Calculated properties

Q: What does r²SCAN give for Sc3RuN (Pm-3m)?
A: The ΔHf is -0.97 eV atom⁻¹.